Simulation summary

Compound & Symmetry & System & Theory & Remark & Result \\
\hline
InLaOSe$_2$ & Aem2 & - & r²SCAN & - & refractive indices for light polarised (along a) 2.695; refractive indices for light polarised (along b) 2.744; refractive indices for light polarised (along c) 2.672 \\
La2MgPdO6 & P21/c & - & r²SCAN & - & isochoric specific heat at 298 K 0.392 J/(g K) \\
CsNiC$_2$N$_2$Br & I4/mmm & - & r2SCAN and HSE06 & - & strongest infrared line 2183 cm-1; strongest infrared line's intensity 413 km/mol; total infrared intensity 769 km/mol; highest polar longitudinal frequency 2188 cm-1 \\
barium strontium titanium oxide (Ba$_2$SrTi$_2$O$_7$) & I4/mmm & p-type transport & HSE06 with spin–orbit coupling & - & Seebeck coefficient at 300 K (doping 1e+18 per cm³) 796 μV/K; Seebeck coefficient at 300 K (doping 1e+19 per cm³) 597 μV/K; Seebeck coefficient at 300 K (doping 1e+20 per cm³) 399 μV/K; Seebeck coefficient at 300 K (doping 1e+21 per cm³) 202 μV/K \\
TaCu$_3$Te$_3$S & R3m & at 300 K & r2SCAN+rVV10 & - & frequency below which heat is carried (50%) 34 cm-1; frequency below which heat is carried (90%) 57 cm-1 \\
strontium gallium oxide (SrGa$_4$O$_7$) & Pmn2$_1$ & - & r²SCAN & - & rms displacement along one axis at 298 K (Sr) 0.135 Å; rms displacement along one axis at 298 K (Ga) 0.090 Å; rms displacement along one axis at 298 K (O) 0.112 Å \\
Cu4Al & P213 & - & r²SCAN & - & highest phonon energy 46 meV \\
SrEr2O4 & Pnma & - & r²SCAN & - & rms displacement along one axis at 0 K (Sr) 0.039 Å; rms displacement along one axis at 0 K (Er) 0.029 Å; rms displacement along one axis at 0 K (O) 0.056 Å \\
MgZn4Se5 & P3m1 & at 300 K & r²SCAN & - & cubic forces at classical thermal displacements percent of harmonic 22; four phonon percent of heat carrying phonons scattering 15 \\
arsenopyrite-type RuSbS & - & - & r2SCAN with spin–orbit coupling & The undoped crystal's own electrons and holes change the coefficient by 10 μV/K or more up to 10¹⁹ per cm³ at 900 K, and the second set's often at heavier doping and lower temperature too. Those values hang on the gap, and on giving electrons and holes the same relaxation time. r2SCAN usually makes a gap too narrow. HSE06 gives these bands a gap of 1.49 eV & undoped Seebeck coefficient (best conducting, 600 K) 480 μV/K; undoped Seebeck coefficient (best conducting, 900 K) 264 μV/K; undoped Seebeck coefficient (second, 600 K) 104 μV/K; undoped Seebeck coefficient (second, 900 K) -25 μV/K; undoped Seebeck coefficient (third, 600 K) 7 μV/K; undoped Seebeck coefficient (third, 900 K) 1 μV/K \\
manganese silicide (Mn$_5$Si$_2$) & P4$_1$2$_1$2 & - & r²SCAN & - & mean phonon frequency (Mn) 204 cm-1; mean phonon frequency (Si) 287 cm-1 \\
MgSb$_2$Se$_4$ & C2/m & at 600 K & r2SCAN+rVV10 & - & lattice thermal conductivity (b) 1.9 W/(m K) \\
LaCu & Pnma & - & r²SCAN & - & highest mode slope 8.1 cm-1/GPa; highest mode Gruneisen parameter 2.70; least Gruneisen parameter of modes from 50 cm-1 -0.2; bulk modulus 52 GPa \\
K$_2$GeSe$_3$ & P$\bar{1}$ & - & r2SCAN+rVV10 & - & mean phonon frequency (K) 103 cm-1; mean phonon frequency (Ge) 201 cm-1; mean phonon frequency (Se) 122 cm-1 \\
HfTiO4 & P2/c & holes & HSE06 with spin–orbit coupling & - & Seebeck coefficient at 300 K (doping 1e+18 per cm³) 659 μV/K; Seebeck coefficient at 300 K (doping 1e+19 per cm³) 461 μV/K; Seebeck coefficient at 300 K (doping 1e+20 per cm³) 271 μV/K; Seebeck coefficient at 300 K (doping 1e+21 per cm³) 118 μV/K \\
tin(II) sulfide & Cmcm & - & HSE06 with spin–orbit coupling & - & undoped Seebeck coefficient (a, 900 K) -680 μV/K; undoped Seebeck coefficient (b, 900 K) -278 μV/K; undoped Seebeck coefficient (c, 900 K) -91 μV/K \\